crystal, symmetry, system, method, V/N [A^3/atom]
La3AuS6, "P-1, triclinic", (001) plane strained biaxially by -3.6%, r2SCAN+SOC, 25